Simulation summary

Q: What does r2SCAN+rVV10 give for the P42/nmc tetragonal modification of ZrO2 (in-plane lattice fixed to the polar phase's (011) plane at -2% biaxial strain, most stable orientation of this phase)?
A: The average Bader charge per Zr atom is 2.70 e and the average Bader charge per O atom is -1.35 e.